Calculated properties

Within rev-vdW-DF2//r²SCAN+rVV10, the reaction (O)2ZrCl2* + H2O → (O)2ZrCl(OH)* + HCl (co-reactant's ligand exchange; following O-H* + ZrCl4 → O-ZrCl3* + HCl and then O-H* + O-ZrCl3* → (O)2ZrCl2* + HCl; the grafted Zr is bonded to two O and one OH of the surface) on a-SiO₂ (4.1 OH/nm²) (simulation box cross-sectional area: 1.45 nm2) (remark: not checked against measurements; includes a rearrangement of the surface; one patch of a glass that a learned potential made) is found to have an adsorption energy before reaction (negative if bound) of -1.01 eV. The etch step (*Ge)(*GeH)2GeH + N2O(g) → (*Ge)(*GeH)GeH-O-*GeH + N2(g) (N2O inserting O into the Ge-Ge chain bond) on Ge(110), with one H on each top Ge atom (1.36 nm² cell) was studied in r²SCAN+rVV10 (remark: not checked against measurements), where its adsorption energy before reaction (negative if bound) equals -0.15 eV and its reaction energy (from the separated reactants to the separated products) equals -2.31 eV. Within HSE06-D3(BJ)//r²SCAN+rVV10 with a CCSD(T) cluster correction, the etch step (*Si)(*SiH)2SiI + I(g) → (*SiH)2SiI2 + *Si• (I• breaking the Si-Si back bond) on Si(110) whose top-layer Si atoms each carry one H (periodic surface cell, 1.25 nm² in area) (remark: not checked against measurements; without the halogen atom's spin-orbit coupling) is found to have an adsorption energy before reaction (negative if bound) of -0.37 eV and a reaction energy (from the separated reactants to the product) of -0.26 eV. Within rev-vdW-DF2//r²SCAN+rVV10, the etch step (*N)2(*NH)SiH + HF(g) → (*N)2(*NH)SiF + H2(g) (HF replacing H) on β-Si₃N₄(0001) with NH₂ and NH coverages of 6.0 and 6.0 nm⁻² (simulation box with 1.50 nm² in-plane area) (remark: not checked against measurements) is found to have an adsorption energy before reaction (negative if bound) of -0.77 eV. The reaction O-H* + MgCp2 → O-Mg(C5H5)* + CpH (first ligand exchange) on hydroxylated α-Al2O3(0001), with 5.1 terminal OH and 5.1 bridging OH per nm² (1.37 nm² cell) was studied in HSE06-D3(BJ)//r²SCAN+rVV10 (remark: not checked against measurements; a ligand has slipped in that state; includes a rearrangement of the surface; other bonds change too), where its adsorption energy before reaction (negative if bound) equals -1.61 eV.